| compound | system | theory | remark | result |
|---|---|---|---|---|
| V_O near the interface of orthorhombic HfO2 with its (100) face on amorphous Al2O3 | layer: amorphous Al2O3, distance from interface 2: 3.9 Å, bonded atoms: 3 Al | hybrid DFT (HSE06) | one site in one model; a metastable level; this method missed its lab check | transition level above valence band of orthorhombic HfO2 (+1/0) 3.47 eV; transition level below conduction band of orthorhombic HfO2 (+1/0) 2.56 eV; transition level above valence band of amorphous Al2O3 (+1/0) 3.08 eV; transition level below conduction band of amorphous Al2O3 (+1/0) 2.36 eV |
| O vacancy with added N near the interface of orthorhombic HfO2(100) on amorphous SiO2 | located 0.7 Å inside the orthorhombic HfO2 layer from interface 1 | hybrid DFT (HSE06) | one site in one model; the defect moves or rebonds away from this site; includes a wider rearrangement of the stack; its depth differs with its charge; this method missed its lab check | transition level above valence band of orthorhombic HfO2 (+5/+3) 1.80 eV |